Simulation summary

WMo3Se7Te in Pm, neutral H interstitial, 24-atom cell by HSE06+D3(BJ) => calculated largest E_g near the Fermi energy 0.932 eV, calculated gap between the highest occupied and lowest unoccupied levels 0.000 eV
(10-10)-oriented ZrNiAuAl surface in No. 164, 11.0 Å film by WC => work function φ 3.6 eV
In3Al3P5Sb in No. 8, neutral Li_i center, 36-atom cell, from the pure elements by DFT-PBEsol (remark: doubtful) => formation enthalpy 0.1 eV
KLiPdCl6 in No. 149 by PET-OMat-S (machine-learned potential) => formation enthalpy -1.3 eV atom⁻¹
(001)-oriented LaZnGa3 surface in No. 11, 11.4 Å film by HISS => electronic density of states near the Fermi level (within about 0.2 eV) 0.308 states/eV per atom
IrNiSi in No. 129, neutral V_Ir center, 24-atom cell by DFT-r2SCAN => mean outward displacement of first-shell atoms from the defect site -0.024 Å, maximum displacement of a host atom from its unrelaxed position 0.104 Å
Co2Pd2Ni in No. 107 by HSEsol => electronic density of states near the Fermi level (within about 0.2 eV) 0.357 states/eV per atom, spin polarization near the Fermi level -29.46 %, maximum spin magnetic moment on a single atom 2.268 Bohr magnetons
(10-10)-oriented ZrCrGe surface in No. 189, 11.7 Å film by DFT-PBEsol => calculated band gap 0.0 eV
TiBrClI in No. 11 by rev-vdW-DF2 => formation enthalpy -1.5 eV atom⁻¹
(010)-oriented CsK2Cl3 surface in No. 71, 6.6 Å film by optPBE-vdW => IP 6.1 eV
(100)-oriented AgSbS surface in No. 62, 18.5 Å film by DFT-HSE06 => surface formation energy 0.2 J m⁻²
ScCoGa3 in No. 221, Si_Ga center (14-fold site), 1 in 18 by HISS => electronic density of states near the Fermi level (within about 0.4 eV) 0.282 states/eV per atom
Zn2NH in No. 70 by DFT-HSE06 => average volume per atom 10 Å³ per atom
CuAsO4 in I41md, (110) surface, 4.5 Å film by v2-sregTM => calculated smallest direct gap 0.980 eV
Li3SrNb4O12 in No. 204, neutral V_Li center, 40-atom cell by DFT (LDA) => electronic density of states near the Fermi level (within about 0.4 eV) 0.113 states/eV per atom
D019 Ti3Sn in No. 194, Pb_Sn center, 16.7% Pb by BLYP => electronic density of states near the Fermi level (within about 0.4 eV) 1.281 states/eV per atom